1. clean Ir(111) surface, W atom (in Cl3W; bonded to 3 Cl, and to 4 Ir of the surface) of the adsorbed product of the step WCl4* → WCl3* + Cl* (earlier: WCl5 dissociates at its bond to Cl), surface concentration Γ = 0.98 nm⁻²: r2SCAN ΔSCF on r2SCAN+rVV10 geometries (remark: not checked against measurements; the product may have lower forms; less sure for a transition metal in a compound) EB(W 4f7/2) + Φ(adsorbate-free surface) − EB(W 4f7/2 of W bonded to 6 F in gas-phase WF6) -7.94 eV, tungsten 4f7/2 chemical shift (initial-state part, relative to tungsten bonded to 6 F in WF6 vapour, after adding the work function of the surface without adsorbates) -3.56 eV, final-state (FS) term of the W 4f7/2 CLS (ref. W bound to 6 F in WF6 gas, adsorbate-free surface WF added) -4.38 eV
2. bare monoclinic HfO2(-111), W atom (in Cl5W; bonded to 5 Cl, and to O of the surface) of reacted WCl6 (split into Cl5W (on Hf and O) and Cl (on Hf)), coverage 0.76 per nm²: r2SCAN ΔSCF on r2SCAN+rVV10 geometries (remark: not checked against measurements; other products may be lower; less sure, as electrons probably drifted into a level that the hole pulls down; less sure for a transition metal in a compound) EB(W 4f7/2) − EB(W 4f7/2 of W bonded to 6 Cl in gas-phase WCl6) -2.10 eV, final-state contribution to the W 4f7/2 core-level shift relative to W bonded to 6 Cl in gas-phase WCl6 -1.28 eV